Crystal  Symmetry  Case  Theory  Largest shift of a host atom [Å]
silver sulfide  Cmcm  neutral Ag self-interstitial (Ag(i)), under -1% of biaxial strain in the (001) plane, 24-atom cell  DFT-PBEsol  1.973
spinel cobalt(II,III) oxide  -  neutral N interstitial (N(i)), 28-atom cell  DFT-PBE  0.797
spinel zinc thioaluminate  -  neutral F interstitial (F(i)), 28-atom cell  DFT-PBE  0.118
Sn2Ge5Si5  Pm  neutral H interstitial (H(i)), 24-atom cell  DFT-PBEsol  0.558
Mo2SSe3  P3m1  neutral F interstitial (F(i)), 24-atom cell  PBE+D3(BJ)  0.979
Hf3GeO8  P-43m  neutral H interstitial, 24-atom cell  DFT-PBE  0.197
osbornite (titanium nitride)  -  neutral O interstitial (O(i)), 32-atom cell  DFT-r2SCAN  0.304
In5Ag2  C2/m  neutral C interstitial (C(i)), 28-atom cell  DFT-r2SCAN  0.214
MnTe  Cmc21  neutral N interstitial, 32-atom cell  DFT-PBEsol  0.741
KTlI2  P4/mmm  neutral Cu interstitial, 32-atom cell  DFT-PBE  0.469
L12 MnNi3  Pm-3m  neutral C interstitial, 32-atom cell  DFT-PBEsol  0.081
Sn2GeSiO8  Cmmm  neutral O vacancy (next to 1 Si), 24-atom cell  DFT-PBE  0.225